Calculated properties

crystal; symmetry; theory; result
Pb2CoNpO8; Cmmm; r²SCAN; "d_NN(Co–O) 2.02 angstrom; d_NN(Np–O) 2.03 angstrom; d_NN(Pb–O) 2.15 angstrom"
Na3HBrCl; P21/m; HSE; theoretical band gap E_g 3.89 eV
KAgInF6 (potassium silver indium fluoride); C2; r²SCAN; Weiss constant θ 1.2 K
Ba6Au2HI3; C2/m; r2SCAN+rVV10; "average Bader volume of Ba 32.5 Å3; average Bader volume of Au 47.2 Å3; average Bader volume of H 19.3 Å3; average Bader volume of I 52.2 Å3"
Ti8C4O3; C2/m; r²SCAN; "C_abs/V of a small sphere in water (400–700 nm) 22 μm²/μm³; C_abs/V of a small sphere in water (700–1350 nm) 5.4 μm²/μm³"
Ti6RhGa intermetallic; Amm2; r²SCAN; DOS(E_F) 0.71 per eV per atom
Ag3SF; R3; r²SCAN; "per-atom electron population of the occupied Ag(4d) states 9.8; occupied Ag 4d band center relative to the valence band maximum -3.15 eV; per-atom electron population of the occupied S(3p) states 4.9; occupied S 3p band center relative to the valence band maximum -3.44 eV; per-atom electron population of the occupied F(2p) states 5.7; occupied F 2p band center relative to the valence band maximum -3.68 eV"
SrLa2Pd4Ge4 (strontium lanthanum palladium germanide); Immm; r²SCAN; "wavelength at the reflectance minimum 430 nm; reflectance at the dip 33 %"
AgMnInTe3 (silver manganese indium telluride); Cm; HSE; theoretical band gap E_g 1.35 eV
Ca4Rh2CuZn intermetallic; P-6m2; r2SCAN+rVV10; "real permittivity ε′ at 633 nm -2.8; imaginary part of the dielectric function at 633 nm 12"
Hf6In5Sb; Cmmm; r²SCAN; worst-axis ρ_0λ 24.3 ×10⁻¹⁶ Ω m²
KBi(IO3)3(OH); P-1; r²SCAN; energy spacing of the two uppermost valence bands 0.20 eV
MnC4H4O4·4H2O; P-1; r2SCAN+U+rVV10 shifted to the HSE06 gap; "RI (long-wavelength limit) 1.58; clamped-ion dielectric permittivity ε(∞) 2.50; optical constant n at 589 nm 1.59; birefringence Δn at long wavelengths 0.158; optical anisotropy Δn (589 nm) 0.167; Abbe number 60"
KSn2MoF8; P-1; r2SCAN+U; "electron DOS effective mass 0.90 m_e; 300 K effective density of conduction-band states N_C 2.1e+19 per cm³; CB1–CB2 separation within the CBM spin channel 1.20 eV; exchange splitting between the conduction band minima of the two spin channels 0.05 eV; hole mass 2.0 m_e; hole DOS effective mass 1.8 m_e"
La2Ag3ZnGa4; P-4m2; r²SCAN; "CIELAB lightness L* 79; a* value -1; b* value 7; CIE 1976 a,b chroma 8"
Bi2GeSe4; R-3m; HSE; "theoretical minimum direct energy gap 0.86 eV; theoretical band gap in the presence of spin-orbit coupling 0.32 eV; theoretical direct band gap with SOC 0.32 eV"
Y2OTe2; Ibam; r2SCAN+rVV10; "per-atom electron population of the occupied Te(5p) states 4.6; occupied Te 5p band center relative to the valence band maximum -2.44 eV"
Hf2RuRh intermetallic; Fm-3m; r²SCAN; "d_NN(Hf–Rh) 2.81 angstrom; d_NN(Hf–Ru) 2.81 angstrom"
CaCuP2; Fmm2; r²SCAN; "average Bader volume of Ca 13.3 Å3; average Bader volume of Cu 12.0 Å3; average Bader volume of P 23.3 Å3"
Pd4In3Ga intermetallic; P4/mmm; r²SCAN; "imaginary dielectric function ε_2 (interband only) at 0.5 eV 26; imaginary dielectric function ε_2 (interband only) at 0.75 eV 7.6; imaginary dielectric function ε_2 (interband only) at 1 eV 10; imaginary dielectric function ε_2 (interband only) at 1.25 eV 6.6; imaginary dielectric function ε_2 (interband only) at 1.5 eV 5.1; imaginary dielectric function ε_2 (interband only) at 2 eV 7.3"
Y2Au4In3 intermetallic; P-3m1; r²SCAN; "unscreened Drude plasma frequency ħω_p 4.68 eV; lowest volume plasmon energy E_p 11.76 eV; localised surface plasmon Q factor (−ε_1/ε_2) for 633 nm light 1.0; total solar absorptance of an opaque surface 27 %; fraction of daylight transmitted by a 10-nm-thick film 26 %; hyperbolic bandwidth 0.00 eV"
MgAg14In intermetallic; Amm2; r²SCAN; formation energy -0.03 eV per atom
C22H12N2O2S; P-1; r2SCAN+rVV10; "hole mass 6° off [1−1−1] 5.3 m_e; effective mass of holes at 21° to the bc-plane normal 12 m_e"
Cu2ZnSbS4; I-42m; r²SCAN; theoretical band gap in the presence of spin-orbit coupling 0.00 eV